## stannite Cu2ZnGeS4 in I-42m, Li on Zn's site
HSE06 results
ε(0/−) − Ev: 0.09 eV
Ec − ε(0/−): 1.55 eV